Simulation summary

tantala (Ta2O5) (Cmmm, #65), (001) in-plane biaxial strain of +1%, no out-of-plane cell relaxation | rev-vdW-DF2 | directional harmonic mean hole mass ⟨1/mh*⟩⁻¹: 2.076 m₀ | total energy per atom referenced to zero strain: 4.840 meV atom⁻¹ | average in-plane stress (tensile positive): 5.504 GPa